| Compound | Space group | Theory | Remark | Result |
|---|---|---|---|---|
| Ti4PtSe10 | P-3m1 | r2SCAN+D3(BJ) | - | ρ_calc 5.950 g/cm3; mean nearest-neighbor separation 2.542 Å; cell length a 3.581 Å; lattice parameter c 29.56 Å; average of the 6 shortest interatomic distances from the Pt site 2.485 Å |
| MgFe2B2 | I4/mmm | hybrid DFT (HSE06) | doubtful: it includes the strain energy of another functional's geometry | formation energy 0.1 eV/atom |
| Cr3AgO8 | C2/m | DFT-LDA | - | total magnetic moment per atom 0.2 μB per atom |
| ordered PbSe0.8Te0.2 | Immm | DFT (r2SCAN) | - | cell volume per atom 31 Å³ per atom |